- Zr in place of Ti at the 180° domain wall on (100) in tetragonal PbTiO3, with a and b clamped to SrTiO3, charge 0, defect at (0.5, 0.5, 0.5) of the non-polar parent's cell, one defect per 145 Å² of wall: r²SCAN+rVV10 (remark: not checked against measurements) binding energy to the wall (positive if they attract) 0.082 eV, size of its energy difference between the two domains 0.000 eV
- Hf in place of Zr at the 180° domain wall on (010) in polar orthorhombic (Pca21) ZrO2, with the tetragonal pattern reversed and the polar layers in register, which is locally Pbca, charge 0, defect at (0, 0, 0) of the non-polar parent's cell, one defect per 54 Å² of wall: r²SCAN on r²SCAN+rVV10 geometries (remark: not checked against measurements) binding energy to the wall (positive if they attract) 0.004 eV, size of its energy difference between the two domains 0.000 eV
- substitutional Cr on the Al site at the 180° domain wall lying in the (10-10) plane of wurtzite AlN, zigzag inversion domain boundary (IDB*), charge state q = 0, one defect per 93 Å² of wall: PBEsol on r²SCAN+rVV10 geometries (remark: not checked against measurements) binding energy to the wall (positive if they attract) 0.242 eV, size of its energy difference between the two domains 0.000 eV
- N vacancy at the 180° domain wall on (10-10) in wurtzite AlN, -2% in-plane (0001) biaxial strain, zigzag inversion domain wall IDB*, charge +1, wall coverage of one defect per 92 Å²: r²SCAN+rVV10 (remark: not checked against measurements; uncorrected for its images' field, which can attract the wall) binding energy to the wall (positive if they attract) 0.274 eV, size of its energy difference between the two domains 0.000 eV
- O vacancy at the 180° domain wall on (010) in polar orthorhombic (Pca2₁) Hf0.5Zr0.5O2, tetragonal distortion pattern retained, polar layers in registry, alternating cation planes along [001], q = 0, defect at fractional coordinates (0.25, 0.25, 0.25) of the nonpolar parent, 4-coordinate O site, 53 Å² of wall per defect: LDA on r²SCAN+rVV10 geometries (remark: not checked against measurements) binding energy to the wall (positive if they attract) -0.003 eV, size of its energy difference between the two domains 0.034 eV
- Ti in place of Hf at the 180° domain wall on (010) in polar orthorhombic (Pca21) HfO2, with the tetragonal pattern reversed and the polar layers in register, which is locally Pbca, charge 0, defect at (0, 0, 0) of the non-polar parent's cell, one defect per 53 Å² of wall: PBEsol on r²SCAN+rVV10 geometries (remark: not checked against measurements) binding energy to the wall (positive if they attract) -0.001 eV, size of its energy difference between the two domains 0.000 eV
- Si in place of Hf paired with a vacancy of O at the 180° domain wall on (010) in polar orthorhombic (Pca21) Hf0.5Zr0.5O2, with the tetragonal pattern reversed and the polar layers in register, which is locally Pbca, cations ordered in planes that alternate along c, charge 0, defect at (0, 0, 0) and (0.25, -0.25, 0.25) of the non-polar parent's cell, 3-fold O site, one defect per 53 Å² of wall: LDA on r²SCAN+rVV10 geometries (remark: not checked against measurements; the defect partly reverses its neighbours) binding energy to the wall (positive if they attract) -0.023 eV, size of its energy difference between the two domains 0.001 eV
- Zr_Nb at the 180° (11-20) DW in R3c-LiNbO3, Y-type wall, q = -1, defect at (0.5, 0.5, 0.5) in the rhombohedral cell of the paraelectric parent, 82 Å² of wall per defect: PBEsol on r²SCAN+rVV10 geometries (remark: not checked against measurements; uncorrected for its images' field, which can attract the wall) binding energy to the wall (positive if they attract) 0.089 eV, size of its energy difference between the two domains 0.001 eV
- Y in place of Hf at the 180° domain wall on (010) in polar orthorhombic (Pca21) HfO2, with the tetragonal pattern kept and the polar layers in register, at -1% biaxial strain across the polar axis, charge -1, defect at (0, 0, 0) of the non-polar parent's cell, one defect per 53 Å² of wall: HSE06 on r²SCAN+rVV10 geometries (remark: not checked against measurements; the wall is held partway through a step, so it depends on the defects' spacing; uncorrected for its images' field, which can attract the wall) binding energy to the wall (positive if they attract) 0.070 eV
- substitutional Sc on the Al site at the 180° domain wall lying in the (21-30) plane of wurtzite AlN, IDB* with kinks every 2½ cells, wall stepping by motion of these kinks, -2% biaxial strain perpendicular to the polar axis, charge state 0, one defect per 81 Å² of wall area: r²SCAN+rVV10 (remark: not checked against measurements) binding energy to the wall (positive if they attract) 0.038 eV, size of its energy difference between the two domains 0.000 eV
- Ti in place of Zr at the 180° domain wall on (010) in polar orthorhombic (Pca21) ZrO2, with the tetragonal pattern reversed and the polar layers in register, which is locally Pbca, charge 0, defect at (0, 0, 0) of the non-polar parent's cell, one defect per 54 Å² of wall: r²SCAN on r²SCAN+rVV10 geometries (remark: not checked against measurements) binding energy to the wall (positive if they attract) -0.005 eV, size of its energy difference between the two domains 0.000 eV
- substitutional Be on the Al site at the 180° domain wall lying in the (21-30) plane of wurtzite AlN, IDB* domain wall, kink-to-kink distance 2½ cells, step carried by the kinks already present, charge state q = -1, planar defect density of 1 per 82 Å² of wall: HSE06 on r²SCAN+rVV10 geometries (remark: not checked against measurements; uncorrected for its images' field, which can attract the wall) binding energy to the wall (positive if they attract) 0.153 eV, size of its energy difference between the two domains 0.000 eV
- Er in place of Li at the 180° domain wall on (11-20) in R3c LiNbO3, the Y wall, charge +2, defect at (0.25, 0.25, 0.25) of the non-polar parent's rhombohedral cell, one defect per 82 Å² of wall: r²SCAN+rVV10 (remark: not checked against measurements; uncorrected for its images' field, which can attract the wall) binding energy to the wall (positive if they attract) 0.034 eV, size of its energy difference between the two domains 0.000 eV
- Si on the Hf sublattice at the 180° domain boundary on (010) in polar orthorhombic HfO2 (Pca2_1, No. 29), wall without tetragonal-mode reversal or polar-layer shift, one q = 0 defect per 53 Å² of wall, located at (0, 0, 0) in the non-polar parent cell: r²SCAN on r²SCAN+rVV10 geometries (remark: not checked against measurements; the wall slides freely from some places; the wall is held partway through a step, so it depends on the defects' spacing) binding energy to the wall (positive if they attract) 0.898 eV
- hydrogen ion (H⁺, O–H bonded) at a wurtzite ZnO 180° DW (wall plane (11-20)), armchair polarity inversion boundary, +1 charge state, one defect for every 116 Å² of boundary: LDA on r²SCAN+rVV10 geometries (remark: not checked against measurements; the defect partly reverses its neighbours; uncorrected for its images' field, which can attract the wall) binding energy to the wall (positive if they attract) 0.359 eV, size of its energy difference between the two domains 0.000 eV
- substitutional Zr on the Ga site at the 180° domain wall lying in the (10-10) plane of wurtzite GaN, zigzag inversion domain boundary (IDB*), charge state q = +1, one defect per 99 Å² of wall: HSE06 on r²SCAN+rVV10 geometries (remark: not checked against measurements; uncorrected for its images' field, which can attract the wall) binding energy to the wall (positive if they attract) 0.075 eV, size of its energy difference between the two domains 0.000 eV